Calculated properties

Calculations on Cr1 O2 (R3m) with LAK (remark: doubtful: it includes the strain energy of another functional's geometry) yield an energy of formation of -1.62 eV per atom. In experiments on Cr1 O2 (P42/mnm), the formation enthalpy is -598 kJ/mol, or -2.066 eV/atom (298 K).
Calculations on As1 Bi1 Hg1 (R3m) with RPA@r2SCAN (remark: doubtful: it includes the strain energy of another functional's geometry) yield an energy of formation of 0.11 eV per atom.
With hybrid DFT (HSE06), we obtain for Ba1 Ca1 Si4 (P6/mmm) (1:1 superlattice) an energy of formation of -0.29 eV per atom.
With DFT (LDA), we obtain for O2 Sc4 Ti1 Zr1 (P3̄m1) (2:2 superlattice) (remark: doubtful: it includes the strain energy of another functional's geometry) an energy of formation of -1.70 eV per atom.
With optPBE-vdW, we obtain for BaPbZn2Sb2F2 (P21/m) (2 + 2 superlattice) (remark: doubtful: it includes the strain energy of another functional's geometry) an energy of formation of -1.41 eV per atom.
Calculations on Zr4CoIr (I422) with DFT (r2SCAN) yield an energy of formation of -0.47 eV per atom.
With DFT (r2SCAN), we obtain for Co1 Fe4 Mn1 Ni2 Pt4 (P4mm) (1:1 superlattice) an energy of formation of -0.24 eV per atom.
With DFT-PBEsol, we obtain for Co1 Cu6 Ir1 Ni1 Pt1 (Pm) (1:1 superlattice) an energy of formation of 0.01 eV per atom.